At the HSE06 ΔSCF on r2SCAN+rVV10 geometries level, an N atom (bonded to 2 C and Zr, and to Si of the surface) of intact adsorbed Zr(NMe2)4 on amorphous Si3N4 with 4.3 NH2 and 4.3 NH per nm² (coverage 0.86 per nm²) (remark: its lab check passed, but had no case like this; one small patch, and a learned potential made the glass; the surface is metastable, as it has a lower form; partly dissociated, with a bond stretched by over 18%; a bond of the surface opens) shows a binding energy Eb of the nitrogen 1s level with respect to the vacuum level of the surface without adsorbates (calibrated to one measured line) of 403.56 eV and a N 1s relative binding energy (substrate line set to zero) of 2.49 eV. According to r2SCAN ΔSCF on r2SCAN+rVV10 geometries, an N atom (in C2H7AlN; bonded to 2 H and Al; accepting an H bond from O) of the adsorbed product of the step O-AlEt2* + NH3 → O-AlEt(NH2)* + C2H6 (earlier: AlEt3 monomer binds at O-H and loses Et as C2H6) on (101) face of alpha-cristobalite SiO₂ carrying 4.9 hydroxyls per square nanometre as single silanols (adsorbate coverage of 0.61 per nm²) (remark: its lab check passed, but had no case like this; the product may have lower forms) has a binding energy Eb of the nitrogen 1s level with respect to the vacuum level of the surface without adsorbates (calibrated to one measured line) of 403.89 eV.